| crystal | space group | case | method | remark | isotropic ¹¹⁹Sn hyperfine coupling constant A_iso [MHz] | anisotropic part (A∥ − a)/2 of the ¹¹⁹Sn hyperfine interaction [MHz] |
|---|---|---|---|---|---|---|
| rutile SnO2 | P42/mnm | Ca on Sn's site, charge 0, spin 1, about C2v symmetry, nucleus: Sn with 6 O at 1.96 to 2.14 Å, 2.14 Å from the atom with the most spin, mean of 2 alike | r2SCAN on HSE06 geometries | the isotropic part lacks core polarization | 62.7 | 2.75 |